Crystal	Symmetry	Case	Method	Result
CaPbZr₂O₆	Pmc2₁	-	r²SCANh	heat of formation -3.16 eV atom⁻¹
LaNiIrO₆	P312	-	DFT (r2SCAN)	heat of formation -1.69 eV atom⁻¹
NaCa₃Fe₃AlSi₈O₂₄	P1	-	r²SCAN+U	average volume per atom 11.0 Å³ per atom
Na₃BS₃	C2/c	-	DFT (r2SCAN)	bulk modulus K 23 GPa
ScZr₂N₃	P3̄m1	-	DFT (r2SCAN)	magnetic moment per atom 0.00 Bohr magnetons per atom
Li₄MgGe	P6/mmm	-	DFT (r2SCAN)	heat of formation -0.27 eV atom⁻¹
Mn3Ga2Al	Cmmm	(010) surface	DFT (r2SCAN)	surface energy σ 1.33 J/m²
(121)-oriented MnAl₄ surface	I4/m	-	DFT (r2SCAN)	workfunction 4.15 eV
SrMnO₃	Pm3̄m	-	DFT (r2SCAN)	magnetic moment per atom 0.00 Bohr magnetons per atom
zincblende GeSi	-	-	DFT (r2SCAN)	magnetic moment per atom 0.00 Bohr magnetons per atom
Ta2NbC2	C2/c	-	PBEsol+DMFT at 600 K with a fixed double counting	DMFT magnetic-ion character of the band-edge states (lesser of the two edge values, 0 if there is no gap or a broad band defines it) 0.00 %
FeAlCrO₄	Imma	-	DFT (r2SCAN)	volumetric mass density 4.72 g/cm³; formation energy ΔEcp relative to the most competing phases 26 meV per atom; E_coh per atom 5.73 eV atom⁻¹